Calculated properties

According to DFT (r2SCAN), Rb2TeBr6 (I4/m) has a formation energy of -1.31 eV/atom.
According to DFT-PBEsol, LaAgCuGa3 (P-6m2) has a formation energy of -0.41 eV/atom.
At the DFT (r2SCAN) level, Li2Ga2SeS3 (C2) shows a formation energy of -1.17 eV/atom.
At the DFT-PBEsol level, Hf4Si3Ge (Pm) shows a formation energy of -0.85 eV/atom.
According to MS-B86bl, Zn2SnGeP4 (I-4) (remark: doubtful: it includes the strain energy of another functional's geometry) has a formation energy of -0.17 eV/atom.
At the r²SCAN+rVV10 level, AlNiCu4 (P4/mmm) shows a formation energy of -0.06 eV/atom.
According to DFT (r2SCAN), Ba2MgCdPt4In2 (C222) has a formation energy of -0.78 eV/atom.
According to hybrid DFT (HSE06), CuAlF6 (R-3) has a formation energy of -2.58 eV/atom.
At the hybrid DFT (HSE06) level, Nb2V2CN3 (P2/m) (remark: doubtful: it includes the strain energy of another functional's geometry) shows a formation energy of -1.00 eV/atom.
At the DFT-PBEsol level, Na2Be2AsP (C2/m) shows a formation energy of -0.41 eV/atom.
According to mBEEF, HgPb3S3Se (Pmmm) has a formation energy of -0.36 eV/atom.
According to hybrid DFT (HSE06), Au2B (P63/mmc) has a formation energy of 0.58 eV/atom.